DFT results

compound, space group, case, theory, remark, "binding energy Eb between the vacancy and the S interstitial (zero-point vibrations omitted, positive if binding is favourable) [eV]", "vacancy trap binding energy for the sulfur interstitial (attraction positive, r2SCAN ZPVE included) [eV]"
cobalt monosilicide, P2₁3, "one S atom captured by the Si monovacancy, S coordinated by 7 Co and 6 Si", r2SCAN+rVV10 on rescaled r2SCAN geometries, "not checked against measurements; the small cell strains the interstitial, raising its energy", 7.65, 7.68
Ni2Al3, P-3m1, "S trapped at a vacancy of Ni, S next to 7 Al", r2SCAN+rVV10 on rescaled r2SCAN geometries, "not checked against measurements; the lowest interstitial has a host atom off its site, which may take a high barrier to reach; in the undisturbed crystal it would dissolve less, bind to vacancies more strongly and perhaps move faster", 1.39, 1.39
molybdenum mononitride, Pnma, "one S atom captured by the N monovacancy, S coordinated by 6 Mo and 6 N", RPBE on rescaled r2SCAN geometries, "not checked against measurements; the small cell strains the interstitial, raising its energy", 3.75, 3.75
ZrSi2, Cmcm, "S trapped at a vacancy of Zr, S next to 2 Si and 5 Zr, host Si displaced off the lattice sites", PBEsol on rescaled r2SCAN geometries, not checked against measurements, 2.31, 2.31